Simulation summary

crystal & symmetry & system & theory & remark & result \\
\hline
InF3(01-12) & - & top In atom (originally bonded to 6 F) carrying 2 CO, 1.17 nm² cell & r2SCAN+rVV10 & a state may be metastable & q_Bader(In) 2.15 e; overall QTAIM (Bader) charge of the ligands 0.13 e; displacement of the In atom away from the surface 0.18 Å; d_min(In–surface) 2.04 Å; number of remaining In–surface bonds 5 \\
BSG (Si30B8O72, B:Si = 4:15) & - & reaction Si-O + HF → Si-F + H-O of one molecule with one Si-O bond, for one 1.62 Å Si–O bond chosen for its low-energy transition state, attacked Si coordinated by 4 O, leaving O by 2 Si, Si–O–Si angle 130° & rev-vdW-DF2 on r2SCAN+rVV10 geometries & the same calculation in r2SCAN+rVV10 missed its lab check on reaction energies; the glass is a bond-switching model; the attacked bond doesn't fully break & net reaction energy E_rxn (reference: molecule in vacuum and empty glass matrix, negative values favorable) 0.21 eV \\
a-InGaZnO4 (cooling rate 3 K/ps) & - & Zn atom (with a share of the trapped electrons; neighbours O at 2.06 and 2.08 Å; nearest metal Zn at 2.53 Å; 1.34 Å from the defect) at an O vacancy holding one H (charge -1; as H on metal; the missing O was bonded to 2 Ga and 2 Zn; nearest metals Zn at 1.3 Å, Zn at 1.6 Å, Ga at 2.3 Å, In at 2.8 Å and Ga at 3.2 Å) & HSE06 ΔSCF on r2SCAN geometries & not checked against measurements; a learned potential made the glass; it may ionize in a larger cell; metals trap two of the electrons, and in HSE06 such forms are almost never as stable as charge +1; without the cell's charged background, about 0.2 eV higher per unit of positive charge & Zn 2p chemical shift in binding energy, referenced to the average of all Zn sites in the defect-free film -0.07 eV \\
clean Cu(111) & - & one impact of a neutral 15 eV Ar atom, normal incidence, impact parameters 0.71 and 1.90 Å to two top-layer Cu atoms, slab at 0 K, depth measured from the topmost host atom, positive inward & r2SCAN molecular dynamics & one trajectory, not a mean & projectile kinetic energy at 1.3 fs 15.02 eV; projectile kinetic energy at 8.9 fs 14.97 eV; projectile kinetic energy at 16.6 fs 14.74 eV; projectile kinetic energy at 24.4 fs 13.61 eV; projectile kinetic energy at 33.1 fs 6.62 eV; projectile kinetic energy at 35.2 fs 4.09 eV \\
amorphous SiO2 with 4.1×10¹⁴ OH/cm² & - & reaction O-SiH2(NHtBu)* + H2O → O-SiH2(OH)* + tBuNH2 (co-reactant's ligand exchange; following O-H* + SiH2(NHtBu)2 → O-SiH2(NHtBu)* + tBuNH2; the grafted Si is bonded to one O of the surface), cell cross-section 1.45 nm² parallel to the surface & ωB97M-V//r2SCAN+rVV10 & r2SCAN+rVV10 missed its lab check on barriers; a higher saddle may lie on the way; one patch of a glass that a learned potential made; the by-product is still bonded & reverse reaction barrier relative to the adsorbed product state 0.25 eV \\
gaseous NbCl4(SMe) & - & name: tetrachloro(methanethiolato)niobium & ωB97M-V//ωB97X-D3(BJ) & not checked against measurements & IP_vert 9.71 eV; first adiabatic ionization energy 8.79 eV; vertical electron affinity (VEA) 2.84 eV; adiabatic electron affinity 3.25 eV; first VDE of the corresponding monoanion 3.45 eV \\
amorphous InGaZnO_x (In/Ga/Zn molar ratio 5/1/6) & - & In atom (bonded to 5 O; to 6 O without the defect; 2.53 Å from the defect) at an O vacancy (charge +2; the missing O was bonded to 4 In; nearest metals In at 1.7 Å, In at 2.1 Å, In at 2.3 Å, In at 2.5 Å and Zn at 3.2 Å) & LAK on r2SCAN geometries & such values missed their lab check, which had only other elements; a learned potential made the glass; includes a lasting rearrangement of the glass & ¹¹⁵In nuclear quadrupole coupling constant (C_Q) -95 MHz \\
surface obtained from hydroxylated MgO(111) (13.1 bridging OH per nm²) by 3.3 OH-to-Cl substitutions per nm² & - & simulation cell with a 0.92 nm² cross-section parallel to the surface & HSE06//r2SCAN+rVV10 & - & valence-band maximum (VBM) of the upper half-slab on the absolute vacuum scale -6.79 eV \\
2×1-reconstructed (100) face of silicon with one hydrogen atom chemisorbed on every dimer atom & - & band of the antisymmetric C-H stretch of CH3 bonded to Si (6 modes per cell) at the reacting site after the step Si-H* + SiMe3Cl → Si-SiMe3* + HCl, cell covering 1.2 square nanometres & r2SCAN+rVV10 & the product may have lower forms & mean internuclear distance r of the bonds taking part in the stretch 1.093 Å; longitudinal interatomic force constant (Cartesian IFC) of the bond 30.2 eV/Å² \\
antipolar orthorhombic (Pbca) Hf0.5Zr0.5O2 with Ge on 18.8% of the cation sites & - & stress-free, one quasi-random Hf13Zr13Ge6O64 cell & HSE06 on r2SCAN+rVV10 geometries & not checked against measurements; the polar phase is strongly distorted & energy relative to the polar o-phase (Pca2_1) 81.6 meV per formula unit \\
reaction RuCp2* → Ru(cyclo[CCHCHCHCH])(Cp)* + H* on Al-terminated RuAl(100) & - & - & optB88-vdW//rev-vdW-DF2 & this method puts whole depositions too far uphill & reaction energy for separately adsorbed reactants and products -1.61 eV \\
reaction HCl* → Cl* + H* on Al/Ni-terminated NiAl(110) precovered with 8.5 Cl per nm² & - & 0.94 nm² of surface per periodic cell & harmonic transition-state theory on r2SCAN+rVV10//rev-vdW-DF2 & the same calculation in rev-vdW-DF2 missed its lab check on clean surfaces' barriers; the barrier may be too high, as the path starts above the reactants' lowest state & log10 kf(200 °C) in s⁻¹ 0.9; log10 kf(300 °C) in s⁻¹ 2.6; log10 kf(400 °C) in s⁻¹ 3.9; log10 of the backward rate constant in site⁻¹ s⁻¹ at 300 °C and unit coverages 6.2; log10 of the reactive sticking coefficient at 300 °C, neglecting site blocking by the layer -10.0 \\
amorphous indium gallium oxide with an atomic In:Ga ratio of 1:1 & - & O atom (bonded to 3 In and 1 Ga; 3.01 Å from the defect) at an O vacancy holding one H (charge +1; as H on metal; the missing O was bonded to 1 In and 2 Ga; nearest metals Ga at 1.7 Å, In at 2.2 Å, Ga at 2.8 Å, In at 3.4 Å and Ga at 3.6 Å) & LAK on r2SCAN geometries & such values missed their lab check; a learned potential made the glass; includes a lasting rearrangement of the glass & ¹⁷O quadrupole coupling constant (C_Q) 2.91 MHz \\
gaseous SiH2F2 & - & name: difluorosilane & B2GP-PLYP-D3(BJ)//ωB97X-D3(BJ) & - & IP_vert 12.90 eV; first adiabatic ionization energy 11.98 eV \\
SiH3SiH2* dissociation into SiH3* and SiH2* on Mo(321) & - & - & optB88-vdW//rev-vdW-DF2 & not checked against measurements; an adsorbate has partly split & reaction energy for separately adsorbed reactants and products -1.15 eV \\
wurtzite gallium mononitride & - & F_i, charge 0, spin 1/2, about Cs symmetry, nucleus: Ga with 4 N at 1.88 to 1.95 Å, 1.88 Å from the atom with the most spin & DFT-HSE06 & this charge is never the stable one; the isotropic part lacks core polarization & principal value of A(⁶⁹Ga) closest to zero -102 MHz; gallium-69 hyperfine parameter along the principal axis of second-strongest coupling -108 MHz; largest-magnitude principal value of the ⁶⁹Ga hyperfine tensor -109 MHz \\
an interstitial O2 molecule in amorphous In-Zn oxide (In:Zn = 2:1) & - & Fermi level at the conduction band minimum, against O2 gas & DFT-r2SCAN & a learned potential made the glass; not checked against measurements, and a related check on crystals missed; without dispersion & standard deviation of the formation energy across sites adjacent to voids in charge state 0 0.36 eV; standard deviation of the formation energy across sites adjacent to voids in charge state -1 0.46 eV; standard deviation of the formation energy across sites adjacent to voids in charge state -2 0.50 eV \\
Fe_Mo with adjacent adsorbed H in monolayer 2H-MoS2 without substrate & - & - & r2SCAN+rVV10 + SOC & such values missed their lab check & transition level ε(0/-1) measured from the VBM 1.26 eV; transition level ε(0/-1) measured down from the CBM 0.47 eV; (0/-1) transition level referenced to vacuum -4.86 eV; transition level ε(-1/-2) measured from the VBM 2.56 eV; transition level ε(-1/-2) measured down from the CBM -0.83 eV; (-1/-2) transition level referenced to vacuum -3.57 eV \\
a shorted capacitor of polar (Pca21) Hf0.5Zr0.5O2 (001) between NiO2-ended LaNiO3(001) electrodes & - & 8 cation planes thick, ordered alloy, cubic perovskite LaNiO3 strained to fit the film, abrupt single-domain model, polarization counted from cubic fluorite & PBEsol on r2SCAN+rVV10 geometries & not checked against measurements; the electrode is strained by up to 6.2%; an electrode reconstructed; a band edge is near the Fermi level in r2SCAN+rVV10, so carriers may spill into the film & out-of-plane internal field E_int in the film (positive if parallel to the polarization) -1.4 MV/cm \\
gas-phase dissociative ionization e⁻ + MoMeF2 → MoF2⁺ + CH3 + 2 e⁻ & - & - & r2SCAN-D4//ωB97X-D3(BJ) & not checked against measurements & thermodynamic threshold (T = 0 K) 11.40 eV \\
dissociative electron attachment to gas-phase Ti(SiH3)Cl3 forming SiH3⁻ and TiCl3 & - & - & r2SCAN-D4//ωB97X-D3(BJ) & not checked against measurements & thermodynamic threshold (T = 0 K) 0.45 eV \\
Zn-for-Si substitution at the Σ11 (113)[1-10] symmetric tilt grain boundary in cubic fluorite-type CoSi2 & - & 1 solute atom per 0.94 nm² & RPBE & not checked against measurements & min E_seg vs. substitutional solute in bulk CoSi2 (E_seg < 0: segregation favored) -0.94 eV \\
amorphous In-Ga-Zn oxide (In:Ga:Zn = 10:1:1) & - & O atom (bonded to 2 In and 1 Ga; 3.21 Å from the defect) at interstitial H (charge +1; as a hydroxyl; nearest metals In at 2.6 Å, In at 2.7 Å, In at 2.8 Å, Ga at 3.0 Å and In at 3.2 Å) & LAK on r2SCAN geometries & such values missed their lab check; a learned potential made the glass & ¹⁷O quadrupole coupling constant (C_Q) 4.61 MHz \\
B at the Σ = 9 (221)[1-10] symmetric tilt grain boundary in fcc Ir & - & interstitial solute, areal density 2.25 nm⁻² & PBEsol + Landauer transport & the same calculation in r2SCAN missed its lab check on pure metals' clean boundaries; may not be converged & change in specific resistance relative to the clean grain boundary 0.038 fΩ m²; specific resistance 0.648 fΩ m²; average probability of electron reflection 56.2 %; Landauer–Büttiker conductance per unit area 0.8662 ×10¹⁵ S/m² \\
amorphous Al2O3 with 7.2 OH per 100 Å² of surface & - & Si2H6 adsorbed, cell footprint 1.11 nm² & transition-state theory on rev-vdW-DF2//r2SCAN+rVV10 & not checked against measurements; includes a surface proton's move; one patch of a glass that a learned potential made; the slab has a lower form & Ea(molecular desorption, 250 °C) in the Arrhenius rate law 0.43 eV; log10 of the molecular desorption rate constant in s⁻¹ at 150 °C 10.8; log10 of the molecular desorption rate constant in s⁻¹ at 250 °C 11.8; log10 of the molecular desorption rate constant in s⁻¹ at 350 °C 12.5; log10 of the molecular desorption rate constant in s⁻¹ at 450 °C 12.9 \\
protonolysis reaction MoO2Br2(g) + HI(g) → MoO2BrI(g) + HBr(g) & - & - & ωB97X-D3(BJ) & - & ΔSr(T = 298 K, P = 1 bar) 5.1 J/(mol K); ΣZPE(products) − ΣZPE(reactants) 1.3 kJ mol⁻¹ \\
antipolar orthorhombic (Pbca) ZrO2 with Y on 12.5% of the cation sites and compensating vacancies on 3.12% of the O sites, with the dopants filling adjacent cation planes in turn, normal to the polar phase's c axis & - & Zr28Y4O62 periodic cell, no epitaxial constraint, relaxed lattice & DFT-r2SCAN & not checked against measurements; the polar phase is strongly distorted & energy relative to the polar o-phase (Pca2_1) -1.4 meV per formula unit \\
otherwise clean Si(001)-2×1 in which one P atom sits in the nearest like top site that has no bond to the site & - & reaction SiH3* → SiH2* + H* (decomposition of an adsorbed fragment; the group's H moves to a surface Si atom that is three or more bonds from its site, and its Si atom bonds to a surface Si atom that is two bonds from its site) at the two atoms of one dimer (Si-SiH3 and Si-H), cell cross-section 2.36 nm² parallel to the surface & r2SCAN+rVV10 & a bare dimer is flat rather than buckled in some state & zero-point correction to the activation barrier -0.09 eV; ZPE correction to the reaction energy 0.02 eV \\
O-vacancy defect near the Hf0.5Zr0.5O2(100) (orthorhombic)/SiO2 (amorphous) interface & - & 5.0 Å into the amorphous SiO2 from interface 1, total charge 0, reaction: Si-Si + a free H atom → Si• + H-Si, or a bridge of H & HISS & one path at one site in one model; may include a change elsewhere in the stack; not checked against measurements & energy of the initial state relative to the neutral site alone and a free H atom 0.03 eV; energy of the transition state relative to the neutral site alone and a free H atom 0.08 eV; energy of the final state relative to the neutral site alone and a free H atom -1.33 eV \\
gaseous LuO & - & name: lutetium monoxide & CCSD(T)//ωB97X-D3(BJ) & not checked against measurements & IP_vert 6.70 eV; first adiabatic ionization energy 6.72 eV; vertical electron affinity (VEA) 1.54 eV; adiabatic electron affinity 1.63 eV; first VDE of the corresponding monoanion 1.62 eV \\
elementary step RhCl(CO)2* → Rh(CO)2* + Cl* on NH-covered Rh(111) with 6.0 preadsorbed NH per nm² & - & 1.01 nm² of surface per periodic cell & harmonic transition-state theory on optB88-vdW//rev-vdW-DF2 & the same calculation in rev-vdW-DF2 missed its lab check on clean surfaces' barriers; the layer rearranges into a higher form than its reference, and a lower one may exist; the barrier may be too high, as the path starts above the reactants' lowest state; the saddle has no imaginary mode on a rigid slab; may be too fast, as any rise to the separated fragments isn't counted & log10 kf(200 °C) in s⁻¹ 6.7; log10 kf(300 °C) in s⁻¹ 7.9; log10 kf(400 °C) in s⁻¹ 8.8 \\
CuAu & P4/mmm & slip by 1/6[11-2] on (111) & RPBE on r2SCAN geometries & not checked against measurements & generalized stacking fault energy (GSFE) at the end of the slip path, relaxed only normal to the fault plane 175 mJ/m² \\